Computed values

We ran PET-OMat-S (machine-learned potential) on WMo3N4 in P3m1 and found that its bulk elastic modulus is 268 GPa. We ran PET-OMAD-S (machine-learned potential) on VTaNbIr in F-43m and found that its bulk elastic modulus is 225 GPa. When ordered Mg0.5Cd0.5F2 in I41md is calculated with PBEsol, the bulk elastic modulus is 88 GPa. When HfWS2Te2 in P-6m2 is calculated with vdW-DF2, the bulk elastic modulus is 34 GPa. We ran PBEsol on BiInF6 in R-3 and found that its bulk elastic modulus is 8 GPa. When Be2HgZnS4 in R3m is calculated with PBEsol, the bulk elastic modulus is 78 GPa. We ran EAM (force field) on Co3Ag2Al in C2/m and found that its bulk elastic modulus is 141 GPa. When half-Heusler TiIrAs is calculated with PBEsol, the bulk elastic modulus is 187 GPa. When CsRb2Na3As2 in R-3m is calculated with SevenNet-l3i5 (machine-learned potential), the bulk elastic modulus is 13 GPa. We ran PBEsol on copper selenophosphate (Cu3PSe4) in P-43m and found that its bulk elastic modulus is 75 GPa. We ran PBEsol on Cd6S2Te3Se in P1 and found that its bulk elastic modulus is 49 GPa. We ran HSE06 on Ga3AlN3Sb in Amm2 and found that its bulk elastic modulus is 102 GPa.